First-principles data

| formula | space group | case | method | remark | highest-frequency Γ mode without LO–TO splitting [1/cm] |
|---|---|---|---|---|---|
| C49 zirconium disilicide | - | at 9 GPa | DFT (r2SCAN) | without LO-TO splitting | 487 |
| HfZrTa₂Ge₂ | I4mm, No. 107 | - | MACE-MPA-0 (machine-learned potential) | without LO-TO splitting | 226 |
| Rb₂Cu₂HfS₄ | C222, No. 21 | -1.5% uniaxial strain along [001] | DFT (PBEsol) | without LO-TO splitting | 383 |
| NbMoS3Se | P3m1 | -0.75% uniaxial strain along [11-20] | GFN1-xTB (tight binding) | doubtful: it relaxed to a cell whose proportions differ from the given one's by over 8%; without LO-TO splitting | 366 |
| RbBrF₂ | R3̄m, No. 166 | -0.75% biaxial strain in the (0001) plane | DFT (r2SCAN) | without LO-TO splitting | 457 |
| MgAu₂SiSe₄ | Pmn2₁, No. 31 | - | PET-MAD-S 1.6 (machine-learned potential) | without LO-TO splitting | 414 |
| nickel metasilicate | R3̄, No. 148 | on the lattice of NiGeO3 | HSEsol | without LO-TO splitting | 736 |
| Cd3IrAu2 | P4/mmm | - | DFT (r2SCAN) | without LO-TO splitting | 169 |
| Au₃Ag₄ | Immm, No. 71 | +3.6% uniaxial strain along [010], other dimensions held | EAM (force field) | without LO-TO splitting | 154 |
| marcasite-type ruthenium dinitride | - | - | DFT (PBEsol) | without LO-TO splitting | 1013 |
| InGa4P4Sb | R3m | +2.25% shear strain between [11-20] and [1-100] | DFT (r2SCAN) | without LO-TO splitting | 375 |
| NaCeS2 | R-3m | - | DFT (r2SCAN) | without LO-TO splitting | 251 |
| BaSr₃Ni₄Si₄ | I4mm, No. 107 | +1.5% biaxial strain in the (100) plane | PET-OMAD-S (machine-learned potential) | without LO-TO splitting | 358 |
| dibarium germanate | Ama2, No. 40 | - | SevenNet-l3i5 (machine-learned potential) | without LO-TO splitting | 686 |
| Ga5N2As2Sb | R3m | -1% biaxial strain in the (0001) plane | SevenNet-0 (machine-learned potential) | without LO-TO splitting | 476 |
| Rb₂HgF₆ | Fm3̄m, No. 225 | - | DFT (r2SCAN) | without LO-TO splitting | 469 |
| YAgGa | P63/mmc | - | DFT (PBEsol) | without LO-TO splitting | 198 |
| SrZn2GaSi | I4mm | +1.6% uniaxial strain along [100] | DFT (r2SCAN) | without LO-TO splitting | 312 |
| Ta₂WRu₃ | Amm2, No. 38 | - | PET-MAD-S 1.6 (machine-learned potential) | without LO-TO splitting | 238 |
| Mg₃Zn₃S₂Te₃Se | Cm, No. 8 | +2% uniaxial strain along [010], other dimensions held | DFT (PBEsol) | without LO-TO splitting | 318 |
| BaCaAu₂Ag₂ | P3̄m1, No. 164 | at 8 GPa | DFT (r2SCAN) | without LO-TO splitting | 206 |
| LaZnGe | P4/nmm | - | HISS | without LO-TO splitting | 184 |
| Zr₂Ru | I4/mmm, No. 139 | - | PET-OMAD-S (machine-learned potential) | without LO-TO splitting | 235 |
| Sr₂CdO₂ClBr | I4mm, No. 107 | on the lattice of Sr2ZnO2ClBr | DFT (r2SCAN) | without LO-TO splitting | 772 |
| B4 magnesium selenide | - | -1% biaxial strain in the (0001) plane | DFT (PBEsol) | without LO-TO splitting | 295 |
| BaMgRh2N2 | P4/mmm | on the lattice of CaMgRh2N2 | HSE12s | without LO-TO splitting | 852 |
| MgRuPb2O6 | C2/m | - | DFT (r2SCAN) | doubtful; without LO-TO splitting | 701 |
| SrPbZn₂O₂S₂ | P3m1, No. 156 | - | rVV10 | without LO-TO splitting | 554 |
| Ni₄BP | P4/mmm, No. 123 | - | SevenNet-l3i5 (machine-learned potential) | without LO-TO splitting | 476 |
| anti-CdI2-type dititanium monoxide | - | - | HISS | without LO-TO splitting | 513 |
| SrRhO3 | Imma | - | DFT (r2SCAN) | without LO-TO splitting | 598 |
| In₄NAs₃ | Amm2, No. 38 | -2.25% biaxial strain in the (001) plane | DFT (PBEsol) | without LO-TO splitting | 438 |